Computed values

tetragonal ZrSiO4 (I4_1/amd, no. 141), Pt interstitial defect (Pt(i)); HSE; closest platinum–silicon distance, charge state -3: 2.21 angstrom